Computed values

the gas-phase dissociation Bi(vinyl)2 → Bi(vinyl) + C2H3 was studied in CCSD(T)//ωB97X-D3(BJ) (remark: not checked against measurements), where its BDE(0 K) equals 2.11 eV.
Within RPBE//r²SCAN+rVV10, the reaction Hf(NEtMe)4 → C12H31HfN4* + H* (by C-H scission; Hf(NEtMe)4 = tetrakis(ethylmethylamido)hafnium) on clean W(110) surface (slab cell with a surface area of 1.13 nm²) (remark: not checked against measurements) is found to have a ΔE_rxn (separated reactants → adsorbed products) of -0.27 eV.
Within transition-state theory on r²SCAN+rVV10, the reaction O-[C4H12NSi]* + TiCl4 → O-TiCl3* + [C4H12NSi]Cl at a full inhibitor layer of bis(dimethylamino)dimethylsilane (bound by SiMe2(NMe2)2 + H* → SiC4H12N* + C2H7N; 2.1 per nm²), less one molecule per cell, on OH-terminated amorphous SiO₂ (4.1 OH nm⁻²) (surface cell area 1.45 nm², p = 10 Pa) (remark: not checked against measurements; one patch of a glass that a learned potential made; the reference layer relaxed to a lower form; the slab has a lower form; with estimated vibrations) is found to have a log10 of the net rate per site in s⁻¹ at 150 °C, ignoring competing reactions of -15.1, a log10 of the net rate per site in s⁻¹ at 250 °C, ignoring competing reactions of -12.2 and a log10 of the net rate per site in s⁻¹ at 350 °C, ignoring competing reactions of -10.3.
Within r²SCAN-D4//ωB97X-D3(BJ), the gas-phase dissociative electron attachment e⁻ + PdCl2 → PdCl + Cl⁻ (remark: not checked against measurements) is found to have a thermodynamic energy threshold E_thr at 0 K of -0.84 eV.
Within transition-state theory on HSE06-D3(BJ)//r²SCAN+rVV10, the etch step (*Si)SiH2(OH) + H2O(g) → *SiH + SiH2(OH)2(g) (H2O breaking the last Si-Si back bond) on slab of Si(111) whose top-layer atoms are each capped with one H (1.15 nm² slab model) (remark: r2SCAN+rVV10 missed its lab check on barriers) is found to have a log10 of the reaction rate per free site in s⁻¹ from the gas phase at 1 Torr and 25 °C of -15.6, a log10 of the reaction rate per free site in s⁻¹ from the gas phase at 1 Torr and 250 °C of -7.9, a log10 of the reaction rate per free site in s⁻¹ from the gas phase at 1 Torr and 600 °C of -3.8, a log₁₀[k(25 °C)/s⁻¹] for reaction from the adsorbed complex of -11.6, a log₁₀[k(250 °C)/s⁻¹] for reaction from the adsorbed complex of -1.8 and a log₁₀[k(600 °C)/s⁻¹] for reaction from the adsorbed complex of 3.4.
Within HSE06 on r²SCAN geometries, an O atom (bonded to 1 In, 1 Ga and 2 Zn; 2.46 Å from the defect) at interstitial H (charge +1; as a hydroxyl; nearest metals Zn at 2.4 Å, Ga at 2.6 Å, Ga at 2.6 Å, In at 3.1 Å and Zn at 3.2 Å) in low-density amorphous InGaZnO₄ (5.53 g/cm³) (remark: such values missed their lab check; a learned potential made the glass) is found to have a ¹⁷O quadrupolar coupling constant C_Q of -3.52 MHz.
Within r²SCAN+rVV10, a C atom (bonded to 3 H and N; one of 2 alike) of gaseous ethyldimethylamine (NEtMe2) (single molecule in vacuum) is found to have a d_min(C–H) of 1.09 Å, a distance from C to its farthest bonded H neighbor of 1.11 Å and a d(C–N) of 1.45 Å.
Within ωB97X-D3(BJ), gaseous IrH(PF3)4 (name: hydridotetrakis(trifluorophosphine)iridium) is found to have an iridium–hydrogen distance of 1.632 Å, a min. Ir-P distance (centre to ligand) of 2.206 Å, a longest center-to-ligand Ir–P distance of 2.223 Å, a smallest hydrogen–iridium–phosphorus angle of 83 °, a maximum bond angle θ(H-Ir-P) of 180 ° and a minimum P-Ir-P angle of 97 °.
the gas-phase dissociative ionization e⁻ + IrOBr2 → IrBr2 + O⁺ + 2 e⁻ was studied in B2GP-PLYP-D3(BJ)//ωB97X-D3(BJ) (remark: not checked against measurements), where its thermodynamic energy threshold E_thr at 0 K equals 18.33 eV.
Within PBE0-D3(BJ) on r²SCAN+rVV10 geometries, the reaction Si-O + H2O → Si-OH + H-O of one molecule with one Si-O bond in Si₄₂C₁₀O₆₄ model of amorphous silicon oxycarbide containing 9 at.% carbon and no hydrogen (at one 1.68 Å bond selected for low transition-state and product energies, attacked Si coordinated by 3 O and 1 C, leaving O by 2 Si, Si–O–Si angle 125°) (remark: not checked against measurements; the glass is a bond-switching model) is found to have an energy of the unreacted molecule adjacent to the bond vs. the isolated molecule and guest-free glass of -0.48 eV.
Within detailed balance with unit sticking on rev-vdW-DF2, NO adsorbed on the Ni/Si termination of NiSi(111) (remark: this method missed its lab check on binding energies) is found to have a log10 of the desorption rate constant in s⁻¹ at 200 °C of -12.2, a log10 of the desorption rate constant in s⁻¹ at 300 °C of -7.0 and a log10 of the desorption rate constant in s⁻¹ at 400 °C of -3.4.
Within scalar-relativistic r²SCAN, an isolated pair of neutral V and Xe atoms (lowest electronic state found, positive if the Xe end is positive) is found to have an electric dipole moment at an internuclear distance of 2.2 Å of 1.17 D, an electric dipole moment at an internuclear distance of 2.4 Å of 1.78 D, an electric dipole moment at an internuclear distance of 2.6 Å of 2.04 D, an electric dipole moment at an internuclear distance of 2.8 Å of 1.99 D and an electric dipole moment at an internuclear distance of 3 Å of 1.76 D.
Within ωB97M-V/SMD//B3LYP-D4 with no outer waters, the NbOF₅²⁻ ion in water solution (S = 0 state in an octahedral environment) is found to have a q_IAO(Nb) of 1.97 e, a mean IAO ligand charge ⟨q(F)⟩ of -0.63 e and an IAO charge on the oxo ligand of -0.81 e.
the gas-phase reaction Ru(C6H6)(C4H6) → Ru(C4H6) + C6H6 (C4H6: butadiene) was studied in ωB97M(2)//PBE0-D3(BJ) (remark: not checked against measurements; far from the other functionals), where its bond dissociation energy at 298 K (as an enthalpy) equals 351.5 kJ mol⁻¹.
Within ωB97M-V//ωB97X-D3(BJ), the gas-phase ion-pair formation e⁻ + GaCl2(OtBu) → GaCl2⁻ + OtBu⁺ (rearranged) + e⁻ (remark: not checked against measurements) is found to have a thermodynamic energy threshold E_thr at 0 K of 6.43 eV.
Within rev-vdW-DF2, SiF₃CH₃(a) → CH₃(a) + SiF₃(a) at the Si-terminated CoSi₂(111) surface is found to have a C-Si bond length in the transition state (breaking bond) of 2.20 Å, an abs(ν_imag) at the TS, rigid slab of 394 1/cm, a total net Bader charge of the adsorbed species in the TS geometry of -0.26 e and a ΔZPE‡ (forward) of -0.07 eV.